Simulation summary

Crystal & Space group & System & Method & Near-Fermi-level density of states (DOS, window half-width ≈ 0.4 eV) [states/eV per atom] \\
\hline
distorted 1T-niobium ditelluride & - & - & GGA-PBEsol & 0.401 \\
As1 In3 P2 & I4/mmm & substitutional lead impurity at the indium site (next to 4 As and 2 P), 16.7% Pb-doped & DFT-LDA & 0.508 \\